chalcopyrite CuBS2, (100)-plane biaxial strain: +2.25%
functional: r²SCAN-L
volume: 14.5 Å³/atom

Ag2MnPbTe4 (I-42m)
functional: HSE06
volume: 34.1 Å³/atom